{"formula": "Ag2Ba5P", "sg": "C2/c", "xc": "r2SCAN meta-GGA", "mean Bader basin volume (Ba) [Å³]": 38.9, "mean Bader basin volume (Ag) [Å³]": 57.2, "mean Bader basin volume (P) [Å³]": 43.7}
{"formula": "Ca2Mg(PO4)2·2H2O", "sg": "P-1", "case": "H interstitial", "xc": "r²SCAN with HSE06 band edges", "transition level above valence band (+1/-1) [eV]": 4.44, "transition level below conduction band (+1/-1) [eV]": 3.03}
{"formula": "Mn2CuGeS4", "sg": "I-42m", "xc": "r2SCAN meta-GGA", "rms displacement along one axis at 0 K (Cu) [Å]": 0.056, "rms displacement along one axis at 0 K (Mn) [Å]": 0.053, "rms displacement along one axis at 0 K (Ge) [Å]": 0.046, "rms displacement along one axis at 0 K (S) [Å]": 0.057}
{"formula": "Sc5Ir2Ga5", "sg": "Immm", "xc": "r2SCAN meta-GGA", "field gradient Vzz (Ir) [×10²¹ V/m²]": -18.1, "field gradient's asymmetry (Ir)": 0.12, "quadrupole coupling size (Ir) [MHz]": 356, "highest NQR line (Ir) [MHz]": 179}